Calculated properties

* LaNbO4 (I41/a), (001) surface, 8.6 Å film: DFT-PBEsol electron affinity χ 2.97 eV
* Au2CuSn3 (P-31m), Ga substituting for Au (site 1 of 3), 25% Ga: DFT (LDA) D(E) averaged from about 0.4 eV below to about 0.4 eV above E_F 0.409 states/eV per atom